- Sr2ScO3H (I4mm, No. 107): r²SCAN density 4.260 g/cm³, mean distance to the nearest neighbour 2.195 Å, lattice constant a 4.065 Å, lattice constant c 12.70 Å, mean distance from the Sc site to its 5 nearest neighbours 2.042 Å
- Ag2ScBO4 (I-4): HSE density 5.725 g/cm³, mean distance to the nearest neighbour 1.771 Å, lattice constant a 4.853 Å, lattice constant c 8.264 Å, mean distance from the Sc site to its 4 nearest neighbours 1.978 Å
- Ba2BiSbO2Te3 (Cm, No. 8): r²SCAN density 6.189 g/cm³, mean distance to the nearest neighbour 2.528 Å, lattice constant a 14.62 Å, lattice constant b 4.380 Å, lattice constant c 10.10 Å, β of the conventional cell 122.2 °
- ordered YScSe0.5S1.5 (Pm, No. 6): r²SCAN density 4.518 g/cm³, mean distance to the nearest neighbour 2.648 Å, lattice constant a 6.533 Å, lattice constant b 3.758 Å, lattice constant c 6.980 Å, β of the conventional cell 108.2 °
- ordered K0.5Na1.5S2O5 (Pm, No. 6): GGA-PBEsol density 2.216 g/cm³, mean distance to the nearest neighbour 1.698 Å, lattice constant b 5.779 Å, mean distance from K to its 7 nearest neighbours 2.808 Å, mean distance from Na to its 7 nearest neighbours 2.630 Å
- CaAuAs (I41md, No. 109): GGA-PBEsol density 7.668 g/cm³, mean distance to the nearest neighbour 2.731 Å, lattice constant a 4.203 Å, lattice constant c 15.29 Å, shortest distance from Au to another atom 2.487 Å
- HfPdCuSi2 (I-4m2, No. 119): r²SCAN density 9.086 g/cm³, mean distance to the nearest neighbour 2.442 Å, lattice constant a 3.778 Å, lattice constant c 10.36 Å, mean distance from the Pd site to its 8 nearest neighbours 2.528 Å
- InGa3TlSb5 (R3m, No. 160): r²SCAN density 5.945 g/cm³, mean distance to the nearest neighbour 2.697 Å, lattice constant a 4.473 Å, lattice constant c 55.00 Å, mean distance from the Tl site to its 4 nearest neighbours 2.831 Å
- Cd3HgZn2Te5Se (Cm): HSE density 5.983 g/cm³, mean distance to the nearest neighbour 2.682 Å, lattice constant a 19.58 Å, lattice constant b 4.493 Å, lattice constant c 8.988 Å, β of the conventional cell 103.4 °
- Mg3Ta2NbPt6 (Cmmm, No. 65): r²SCAN density 14.85 g/cm³, mean distance to the nearest neighbour 2.779 Å, lattice constant a 4.070 Å, lattice constant b 12.22 Å, lattice constant c 7.638 Å, mean distance from Ta to its 12 nearest neighbours 2.832 Å
- TaAuAl (P-62m, No. 189): r²SCAN density 13.32 g/cm³, mean distance to the nearest neighbour 2.714 Å, lattice constant a 7.569 Å, lattice constant c 3.051 Å, mean distance from the Au site to its 11 nearest neighbours 2.822 Å
- TiCoNiAl3 (I4/mmm, No. 139): r²SCAN density 5.191 g/cm³, mean distance to the nearest neighbour 2.527 Å, lattice constant a 4.028 Å, lattice constant c 19.44 Å, mean distance from Ni to its 8 nearest neighbours 2.475 Å, mean distance from Co to its 8 nearest neighbours 2.475 Å